brownmillerite Sr2In2O5, P_O (site 1 of 3), 1 of 20 replaced by vdW-DF => net spin magnetisation per cell 1 Bohr magnetons, max. atomic spin moment m_s 0.628 Bohr magnetons
cubic ordered GeTe0.75Se0.25 in Pm-3m by rev-vdW-DF2 (remark: doubtful: the cell and its end members may not have kept one structure) => enthalpy of mixing ΔH_mix from the Fm-3m end members GeTe and GeSe 23.12 meV/atom